Formula, Space group, Method, Density of states within about 0.2 eV of the Fermi level [states/eV per atom]
Mn3Ir, P63/mmc, DFT-r2SCAN, 1.072